Simulation summary

C$_{4}$H$_{6}$MnO$_{5}$ (Pna2$_{1}$, orthorhombic)
functional: r²SCAN+U+rVV10 shifted to the HSE06 gap
direct optical absorption onset E$_{onset}$ at 1 μm⁻¹: 5.12 eV
calculated onset energy in excess of the band gap E$_{g}$: 0.25 eV
direct optical absorption onset E$_{onset}$ at 10 μm⁻¹: 6.71 eV
direct contribution to the absorption coefficient at 589 nm: 0.00 per μm
photovoltaic efficiency limit of a 0.5 μm film from direct optical transitions: 0.0 %

Pb$_{2}$Fe(CN)$_{6}$ (P-3, trigonal)
functional: r²SCAN shifted to the HSE06 gap + spin-orbit coupling
direct optical absorption onset E$_{onset}$ at 1 μm⁻¹: 4.31 eV
calculated onset energy in excess of the band gap E$_{g}$: 0.04 eV
direct optical absorption onset E$_{onset}$ at 10 μm⁻¹: 4.38 eV
direct contribution to the absorption coefficient at 589 nm: 0.00 per μm
photovoltaic efficiency limit of a 0.5 μm film from direct optical transitions: 0.0 %

K$_{4}$Ni(N$_{3}$)$_{6}$·2H$_{2}$O (P-1, triclinic)
functional: r²SCAN shifted to the HSE06 gap
direct optical absorption onset E$_{onset}$ at 1 μm⁻¹: 4.47 eV
calculated onset energy in excess of the band gap E$_{g}$: 0.45 eV
direct optical absorption onset E$_{onset}$ at 10 μm⁻¹: 4.75 eV
direct contribution to the absorption coefficient at 589 nm: 0.00 per μm
photovoltaic efficiency limit of a 0.5 μm film from direct optical transitions: 0.0 %

C6H8Cl2F3N3 (Cmcm)
functional: r²SCAN+rVV10 shifted to the HSE06 gap
direct optical absorption onset E$_{onset}$ at 1 μm⁻¹: 4.40 eV
calculated onset energy in excess of the band gap E$_{g}$: 0.80 eV
direct optical absorption onset E$_{onset}$ at 10 μm⁻¹: 4.53 eV
direct contribution to the absorption coefficient at 589 nm: 0.00 per μm
photovoltaic efficiency limit of a 0.5 μm film from direct optical transitions: 0.1 %